First-principles data

Crystal, Space group, Theory, Average interband ε2 from 800 to 2500 nm, Spectrally averaged (700–1350 nm) volume-normalised absorption of a small nanosphere in water [μm² per μm³], Spectrally averaged (400–700 nm) volume-normalised absorption of a small nanosphere in water [μm² per μm³]
Th4Ge3S, No. 166, r²SCAN, 14.2, 7.5, 13.7
Nb3SiC, No. 63, r2SCAN+rVV10, 41.8, 4.2, 13.2
Sc2SbSe, Pmmn, r²SCAN, 8.2, 7.9, 15.1
Sc3AlSi2, Cmcm, r²SCAN, 23.6, 7.6, 14.4